Computed values

- trigonal tin silicide SnSi7 (space group No. 156), lattice fixed to that of GeSi7: DFT-r2SCAN mean nearest-neighbour distance 2.336 Å, average distance from the Sn site to its 4 nearest neighbors 2.476 Å
- rhombohedral Ir-Rh-Co compound IrRhCo2 (space group No. 166), +2.25% shear, axes [0001] and [1-100]: DFT-PBE magnetic moment per atom 0.90 μB per atom
- AuCuSn2 (space group Pmma): PET-OMat-S (machine-learned potential) (remark: without LO-TO splitting) highest optical phonon frequency at Γ 191 1/cm
- trigonal Sn2GeSe3 (space group No. 164): DFT-PBEsol average volume per atom 25.5 A^3/atom
- tetragonal scandium yttrium nitride Sc2YN3 (space group No. 139): DFT-PBE density of states within about 0.2 eV of the Fermi energy 0.018 states/eV per atom
- tetragonal Ti-Al compound TiAl (space group No. 129): DFT-PBEsol density of states within about 0.2 eV of the Fermi energy 0.940 states/eV per atom
- monoclinic Ti-Ni-Al compound Ti3Ni3Al2 (space group No. 6), -2% uniaxial deformation along [001]: WC density of states within about 0.2 eV of the Fermi energy 0.881 states/eV per atom
- orthorhombic Th-Au compound ThAu (space group No. 63), (001)-plane biaxial strain: +0.5%: MACE-MPA-0 (machine-learned potential) E_strain 0.313 meV atom⁻¹, average of the two in-plane principal stresses (tension taken as positive) 0.386 GPa
- monoclinic Ga4Al4As7Sb (space group No. 6): HSE06@PBE calculated bandgap energy 1.16 eV
- rhombohedral bismuth aluminum oxide BiAlO3 (space group No. 160): DFT-PBE crystallographic density D_x 8.172 g/cm3, mean nearest-neighbour distance 1.958 Å, lattice parameter a 5.421 Å, c-axis lattice parameter 6.803 Å, average distance from the Al site to its 6 nearest neighbors 1.940 Å [expt.: BiAlO3 (perovskite, R3c): density = 8.201 g/cm³ (from unit-cell volume)]
- Mg2AgPt (space group Fm-3m), at 8 GPa: DFT (LDA) (remark: doubtful) average Fermi velocity 10.78 10⁵ m/s
- monoclinic scandium aluminum nitride Sc4Al3N7 (space group No. 12): DFT-PBEsol (remark: without LO-TO splitting) highest optical phonon frequency at Γ 744 1/cm